Simulation summary

Crystal & Space group & Case & Method & Remark & Result \\
\hline
Mo2 W5 & R-3m, no. 166 & neutral W on the Mo site (W_Mo), 28-atom supercell, W-rich conditions & r2SCAN+SOC & doubtful: it includes the strain energy of another functional's geometry & formation energy 0.02 eV \\
Mg7 P1 Te8 & P1, no. 1 & mid pair & DFT-HSE06 & - & calculated widest gap near the Fermi level 1.649 eV; calculated gap between filled and empty levels 1.649 eV \\
LuBiO3 & Pnma & (100) surface, 9.1 Å film & HISS+SOC & - & calculated smallest direct gap 3.522 eV \\
chalcopyrite-type AgFeS2 & - & neutral S on the Ag site (S_Ag), 40 atoms per supercell & DFT-PBEsol & - & net spin moment of the cell 0.998 μB; largest spin moment on one atom 2.814 μB \\
Ga8Al3 & C2/m & (100) surface, 8.5 Å film & DFT-r2SCAN & doubtful: the cells may differ in a second way, such as a distortion that only some of them made, so their differences needn't come from the stated change & density of states within about 0.2 eV of the Fermi level 0.312 states/eV per atom \\
(100)-oriented Ag8 As1 surface & I4/mmm, no. 139 & d_slab = 13.0 Å & r2SCAN+SOC & - & work function 4.10 eV \\
Ba1 Te1 & Pm-3m, no. 221 & neutral vacancy on the Te sublattice (V_Te), 32-atom supercell, Ba-rich conditions & PET-OMat-S (machine-learned potential) & - & formation energy -0.08 eV \\
BaCo2F6 & P-31m & (11-20) surface, 10.6 Å film & DFT-HSE06 & - & electron affinity 1.94 eV \\
GeBi4Te7 & P-3m1 & Ir substituting for Bi (site 2 of 2), 1 in 12 & r2SCAN+rVV10 & - & substitution energy 0.96 eV \\
Mg1 O4 V2 & I41/amd, no. 141 & Ta substituting for Mg (Ta_Mg), sublattice concentration 1/4 & r2SCAN+D3(BJ) & not the ground state; doubtful: the cell's symmetry or starting geometry may have kept it from a lower structure & density of states within about 0.4 eV of the Fermi level 0.336 states/eV per atom \\
Cd1 O6 Sn3 Zn2 & Pm, no. 6 & - & rVV10 & - & calculated widest gap near the Fermi level 0.434 eV; calculated gap between filled and empty levels 0.434 eV \\
(100)-oriented TlSe-type In0.5Ga0.5Se surface & I4/mcm, no. 140 & d_slab = 4.0 Å & DFT-PBEsol & - & surface energy 0.31 J/m² \\
Al2 Mg2 S2 Se3 & P-3m1, no. 164 & isolated sheet, 1 monolayer & HISS & - & electron affinity 2.74 eV \\
Pd13 Sn2 & P-1, no. 2 & - & DFT-r2SCAN & - & density of states within about 0.4 eV of the Fermi level 0.951 states/eV per atom \\
Rh3 Ta1 & - & slab model of the (0001) surface, thickness ≈ 11 Å & DFT-HSE06 & - & work function 4.71 eV \\
Au3 Sr1 Zn2 & P6/mmm, no. 191 & Ga substituting for Zn (Ga_Zn), sublattice concentration 1/12 & DFT-r2SCAN & - & density of states within about 0.4 eV of the Fermi level 0.371 states/eV per atom \\
(001)-oriented foordite SnNb2O6 surface & - & d_slab = 5.6 Å & optPBE-vdW & doubtful: it includes the strain energy of another functional's geometry & surface energy 0.55 J/m² \\
Po2 Rb2 Zn1 & Ibam, no. 72 & Ga substituting for Zn (Ga_Zn), sublattice concentration 1/6 & r2SCAN+rVV10 & - & net spin moment of the cell 1 μB; largest spin moment on one atom 0.176 μB \\
Ba3 Hf2 In1 O9 & P-3m1, no. 164 & Sr substituting for Ba (Sr_Ba) (site 1 of 2), sublattice concentration 1/6 & DFT-r2SCAN & - & lattice constant a 5.912 Å; lattice constant c 7.276 Å; mean distance from the doped site to its 12 nearest neighbours 2.940 Å; change in volume per atom -1.033 % \\
Co1 Mo1 Ta2 & P4/mmm, no. 123 & - & DFT-r2SCAN & - & formation energy -0.09 eV per atom \\
P1 Pt3 Sr1 & C2/m, no. 12 & Al substituting for Pt (Al_Pt) (12-fold site), sublattice concentration 1/18 & DFT-r2SCAN & - & lattice constant a 8.287 Å; lattice constant b 8.204 Å; lattice constant c 5.447 Å; mean distance from the doped site to its 2 nearest neighbours 2.540 Å; change in volume per atom 0.388 % \\
O5 Se1 U1 & P21/m, no. 11 & P substituting for O (P_O) (site 1 of 3), sublattice concentration 1/20 & rVV10 & - & net spin moment of the cell 1 μB; largest spin moment on one atom 0.316 μB \\
Ag11 Ni1 Sn4 & Pmm2, no. 25 & In substituting for Sn (In_Sn) (site 1 of 4), sublattice concentration 1/8 & DFT-HSE06 & - & density of states within about 0.4 eV of the Fermi level 0.269 states/eV per atom \\
Ba1 Cu1 Si1 & P213, no. 198 & neutral Cu on the Si site (Cu_Si), 24 atoms per supercell, pure elements as reference & rev-vdW-DF2 & doubtful: it includes the strain energy of another functional's geometry & formation energy 0.64 eV \\